Computed values

TaGeW2Si2 (Amm2, #38) (under 20 GPa pressure) was studied in r²SCAN, where its volume equals 14 Å³ per atom.

Within LDA, In2MgSe2S2 (C2, #5) is found to have a calculated lowest direct band-gap energy E_dir of 1.193 eV.

Within GGA-PBEsol, LaPt2Zn2 (P4/mmm) (remark: without LO-TO splitting) is found to have a highest-frequency Γ mode without LO–TO splitting of 236 cm^-1.

Within r²SCAN, Ca2LaRuO6 (P-1) is found to have an effective mass of electrons of 1.06 m0.

Within LAK, BAl4PSb4 (R3m, #160) (remark: doubtful: the gap is so narrow that the bands may be crossed or inverted) is found to have a calculated lowest direct band-gap energy E_dir of 0.142 eV.

TaBiBa2O6 (C2/m, #12) (uniaxial strain ε = -4.5% along [010]) was studied in HSE, where its distance from Ta to its farthest first-shell neighbor equals 2.007 Å and its average strain perpendicular to the loading direction equals 1.343 %.

BeCu4S5 (R3m) (+1% biaxial strain in the (11-20) plane) was studied in r²SCAN, where its cell parameter a equals 3.594 Å, its lattice parameter c equals 45.60 Å, its density equals 4.180 g/cm³, its ⟨dNN⟩ equals 2.202 Å, its shortest S–neighbor distance in the first coordination shell equals 2.131 Å and its distance from S to its farthest first-shell neighbor equals 2.302 Å.

Within QSGW, Na2O (P42/mnm, #136) is found to have a calculated band gap Eg of 4.8 eV.

GaSc5Te4 (I4/m, #87) (under 1 GPa pressure) was studied in LDA, where its DOS near EF (about ±0.2 eV) equals 0.525 states/eV per atom.

ZrSe2O6 (P-3m1) (-1.5% biaxial strain in the (0001) plane) was studied in r²SCAN+D3(BJ), where its effective mass of electrons equals 0.89 m0.

Within r²SCAN, Cu3PtY2La2 (Cm, #8) is found to have a DOS near EF (about ±0.4 eV) of 0.810 states/eV per atom and an energy per atom referenced to the Pmm2-ordered phase with 75% unlike pairs of -1.561 meV atom⁻¹.

Within r²SCAN, SnPbGe4Si10 (Amm2) (+1.5% biaxial strain in the (010) plane) is found to have a cell parameter a of 8.123 Å, a b-axis lattice constant of 7.945 Å, a lattice parameter c of 11.42 Å, a density of 4.041 g/cm³, a ⟨dNN⟩ of 2.414 Å and a shortest Pb–neighbor distance in the first coordination shell of 2.625 Å.

Cs2AlGaC4O12 (P-1) was studied in rMS-RPBEl (remark: doubtful), where its effective mass of electrons equals 1.31 m0.

CaVCrB6 (Imm2) (-1.6% biaxial strain in the (001) plane) was studied in PET-OMAD-S (machine-learned potential), where its volume equals 9 Å³ per atom.

Within HSE, IrBa2C6 (Fm-3m, #225) is found to have an enthalpy of formation of 1.6 eV atom⁻¹.

Cs6AgAuS2 (P-6m2) was studied in TM, where its enthalpy of formation equals -0.5 eV atom⁻¹.

In2PbCl2Br2 (C2/m) (-1.2% biaxial strain in the (001) plane) was studied in LDA, where its hole eff. mass (directional harmonic avg.) equals 0.639 m0.

NiAu2Cr (I-4m2, #119) (using the CrPt2Ni cell parameters) was studied in TASK, where its magnetic moment per atom equals 0.0 Bohr magnetons per atom.

Within LDA, AlPbZnZr (Pmmm, #47) (remark: doubtful) is found to have an average Fermi velocity of 5.883 10⁵ m/s.

La4PtO8 (Cmmm) was studied in CHGNet 0.3.0+D3(BJ) (machine-learned potential) (remark: without LO-TO splitting), where its highest-frequency Γ mode without LO–TO splitting equals 645 cm^-1.

AgCrZr2 (P4/mmm, #123) (ε_biax = -2% in the (001) plane) was studied in vdW-DF3-opt2, where its DOS near EF (about ±0.2 eV) equals 1.015 states/eV per atom and its average Fermi velocity equals 3.029 10⁵ m/s.

Within SCAN+rVV10, ZrPt3Se6Te2 (P3m1) is found to have an enthalpy of formation of -0.7 eV atom⁻¹.

antiperovskite SnCa3O (Pm-3m, #221) (ε_biax = +0.75% in the (110) plane) was studied in HSE, where its calculated band gap Eg equals 0.4 eV.

Zn4SnS3Se2 (Imm2, #44) was studied in PET-OMat-S (machine-learned potential), where its enthalpy of formation equals -0.6 eV atom⁻¹.